{"compound": "a-Ga-Zn-O (cation ratio Ga:Zn = 2:1)", "system": "O atom (bonded to 2 Ga and 1 Zn; 3.12 Å from the defect) at interstitial H (charge +1; as a hydroxyl; nearest metals Ga at 2.5 Å, Zn at 2.6 Å, Ga at 3.2 Å, Zn at 3.3 Å and Ga at 3.3 Å)", "method": "r2SCAN meta-GGA", "remark": "such values missed their lab check; a learned potential made the glass; includes a lasting rearrangement of the glass", "¹⁷O NMR quadrupolar coupling parameter C_Q [MHz]": 5.67, "asymmetry parameter η of the electric field gradient tensor": 0.40}
{"compound": "In-Ga-Zn oxide (amorphous, 5:1:6 metal atomic ratio)", "system": "O atom (neighbours Zn at 1.91 Å (which has 4 O), Zn at 1.93 Å (4 O), In at 2.11 Å (4 O); 2.7 Å from the defect) at interstitial H (charge -1; as H on metal; nearest metals Zn at 1.7 Å, In at 1.9 Å, Zn at 2.2 Å, Zn at 3.3 Å and In at 3.5 Å)", "method": "r2SCAN meta-GGA", "remark": "such values missed their lab check; a learned potential made the glass; usually not the lowest form at this charge", "¹⁷O NMR quadrupolar coupling parameter C_Q [MHz]": 4.37, "asymmetry parameter η of the electric field gradient tensor": 0.35}
{"compound": "amorphous In-Ga-Zn oxide (In:Ga:Zn = 2:1:3)", "system": "O atom (bonded to 1 In, 1 Ga and 1 Zn; 2.81 Å from the defect) at interstitial H (charge +1; as a hydroxyl; nearest metals In at 2.7 Å, In at 2.8 Å, Zn at 2.8 Å, Zn at 2.8 Å and Ga at 3.1 Å)", "method": "HSE06 on r2SCAN geometries", "remark": "such values missed their lab check; a learned potential made the glass; includes a lasting rearrangement of the glass", "¹⁷O NMR quadrupolar coupling parameter C_Q [MHz]": 5.65}
{"compound": "a-In-Zn-O (cation ratio In:Zn = 1:2)", "system": "O atom (bonded to 2 In and 2 Zn; 3.95 Å from the defect) at interstitial H (charge -1; as H on metal; nearest metals Zn at 1.8 Å, In at 1.9 Å, In at 2.3 Å, Zn at 2.8 Å and Zn at 3.2 Å)", "method": "LAK on r2SCAN geometries", "remark": "such values missed their lab check; a learned potential made the glass; usually not the lowest form at this charge; includes a lasting rearrangement of the glass; the sign means little, as η is near 1", "¹⁷O NMR quadrupolar coupling parameter C_Q [MHz]": 1.87}
{"compound": "a-In-Zn-O (cation ratio In:Zn = 5:1)", "system": "O atom (bonded to 4 In at 2.09 to 2.26 Å), defect-free, quenched sample 5", "method": "LAK on r2SCAN geometries", "remark": "such values missed their lab check; a learned potential made the glass; the sign means little, as η is near 1", "¹⁷O NMR quadrupolar coupling parameter C_Q [MHz]": -1.71}
{"compound": "amorphous Ga-Zn oxide (Ga:Zn = 5:1)", "system": "O atom (bonded to 3 Ga; 2.84 Å from the defect) at interstitial H (charge -1; as a hydroxyl; nearest metals Ga at 2.5 Å, Ga at 2.8 Å, Ga at 2.8 Å, Ga at 2.8 Å and Zn at 3.2 Å)", "method": "HSE06 on r2SCAN geometries", "remark": "such values missed their lab check; a learned potential made the glass; metals trap two of the electrons", "¹⁷O NMR quadrupolar coupling parameter C_Q [MHz]": 5.73}
{"compound": "In-Ga-Zn oxide (amorphous, 4:1:1 metal atomic ratio)", "system": "O atom (bonded to 3 In and 1 Ga; 2.47 Å from the defect) at an O vacancy (charge 0; the missing O was bonded to 4 In; nearest metals In at 1.8 Å, In at 2.0 Å, In at 2.4 Å, In at 2.7 Å and In at 3.6 Å)", "method": "r2SCAN meta-GGA", "remark": "such values missed their lab check; a learned potential made the glass; it may ionize in a larger cell", "¹⁷O NMR quadrupolar coupling parameter C_Q [MHz]": -1.95, "asymmetry parameter η of the electric field gradient tensor": 0.73}
{"compound": "In-Ga-Zn oxide (amorphous, 3:1:1 metal atomic ratio)", "system": "O atom (bonded to 4 In at 2.23 to 2.30 Å), defect-free, quenched sample 7", "method": "r2SCAN with semicore states", "remark": "such values missed their lab check; a learned potential made the glass", "¹⁷O NMR quadrupolar coupling parameter C_Q [MHz]": 2.55}
{"compound": "In-Ga-Zn oxide (amorphous, 2:1:2 metal atomic ratio)", "system": "O atom (bonded to 1 Ga and 3 Zn; 2.74 Å from the defect) at an O vacancy (charge 0; the missing O was bonded to 1 In, 1 Ga and 1 Zn; nearest metals Ga at 1.7 Å, Zn at 1.8 Å, Zn at 2.6 Å, In at 2.9 Å and Ga at 3.7 Å)", "method": "r2SCAN meta-GGA", "remark": "such values missed their lab check; a learned potential made the glass", "¹⁷O NMR quadrupolar coupling parameter C_Q [MHz]": -3.93, "asymmetry parameter η of the electric field gradient tensor": 0.87}
{"compound": "amorphous In-Ga-Zn oxide (In:Ga:Zn = 1:2:1)", "system": "O atom (bonded to 2 Ga and 1 Zn; 3.55 Å from the defect) at interstitial H (charge +1; as a hydroxyl; nearest metals Ga at 2.4 Å, Ga at 2.4 Å, Zn at 2.6 Å, Zn at 2.7 Å and In at 2.8 Å)", "method": "HSE06 on r2SCAN geometries", "remark": "such values missed their lab check; a learned potential made the glass", "¹⁷O NMR quadrupolar coupling parameter C_Q [MHz]": 5.97}
{"compound": "a-In-Ga-O (cation ratio In:Ga = 3:1)", "system": "O atom (bonded to 2 In and 2 Ga; 2.79 Å from the defect) at an O vacancy with one H 3.6 Å away (charge -1; as H on metal; the missing O was bonded to 3 In and 1 Ga; the metals nearest to the vacant site are Ga at 1.3 Å, In at 1.7 Å, In at 2.6 Å, In at 2.6 Å and In at 3.7 Å)", "method": "HSE06 on r2SCAN geometries", "remark": "such values missed their lab check; a learned potential made the glass; metals trap two of the electrons, and in HSE06 such forms are almost never as stable as charge +1", "¹⁷O NMR quadrupolar coupling parameter C_Q [MHz]": -2.22}
{"compound": "amorphous In-Ga oxide (In:Ga = 1:2)", "system": "O atom (bonded to 2 In and 2 Ga; 2.42 Å from the defect) at an O vacancy holding one H (charge -1; as H on metal; the missing O was bonded to 1 In and 2 Ga; nearest metals Ga at 1.5 Å, In at 1.6 Å, Ga at 2.3 Å, Ga at 3.3 Å and In at 3.4 Å)", "method": "LAK on r2SCAN geometries", "remark": "such values missed their lab check; a learned potential made the glass; metals trap two of the electrons, and in HSE06 such forms are almost never as stable as charge +1", "¹⁷O NMR quadrupolar coupling parameter C_Q [MHz]": 2.25}
{"compound": "a-In-Ga-O (cation ratio In:Ga = 1:5)", "system": "O atom (bonded to 1 In and 3 Ga; to 1 In and 2 Ga without the defect; 2.28 Å from the defect) at an O vacancy (charge 0; the missing O was bonded to 3 Ga; nearest metals Ga at 1.4 Å, Ga at 1.8 Å, Ga at 2.2 Å, Ga at 3.4 Å and Ga at 3.4 Å)", "method": "r2SCAN meta-GGA", "remark": "such values missed their lab check; a learned potential made the glass", "¹⁷O NMR quadrupolar coupling parameter C_Q [MHz]": -3.49, "asymmetry parameter η of the electric field gradient tensor": 0.83}
{"compound": "In-Ga-Zn oxide (amorphous, 5:1:3 metal atomic ratio)", "system": "O atom (neighbours Ga at 1.88 Å (which has 4 O), Zn at 1.89 Å (3 O), Zn at 1.93 Å (4 O); 2.51 Å from the defect) at an O vacancy holding one H (charge -1; as H on metal; the missing O was bonded to 2 In and 2 Zn; nearest metals In at 1.7 Å, In at 2.0 Å, Zn at 2.3 Å, Zn at 2.9 Å and Ga at 3.6 Å)", "method": "r2SCAN meta-GGA", "remark": "such values missed their lab check; a learned potential made the glass; it may ionize in a larger cell; metals trap two of the electrons, and in HSE06 such forms are almost never as stable as charge +1", "¹⁷O NMR quadrupolar coupling parameter C_Q [MHz]": 5.00, "asymmetry parameter η of the electric field gradient tensor": 0.65}
{"compound": "amorphous Ga-Zn oxide (Ga:Zn = 1:1)", "system": "O atom (bonded to 1 Ga and 2 Zn; 3.88 Å from the defect) at interstitial H (charge +1; as a hydroxyl; nearest metals Zn at 2.5 Å, Ga at 2.5 Å, Ga at 2.5 Å, Ga at 2.6 Å and Zn at 2.8 Å)", "method": "HSE06 on r2SCAN geometries", "remark": "such values missed their lab check; a learned potential made the glass; includes a lasting rearrangement of the glass", "¹⁷O NMR quadrupolar coupling parameter C_Q [MHz]": 5.52}
{"compound": "In-Ga-Zn oxide (amorphous, 1:4:1 metal atomic ratio)", "system": "O atom (bonded to 3 Ga at 1.87 to 2.03 Å), defect-free, quenched sample 4", "method": "r2SCAN with semicore states", "remark": "such values missed their lab check; a learned potential made the glass", "¹⁷O NMR quadrupolar coupling parameter C_Q [MHz]": 5.61}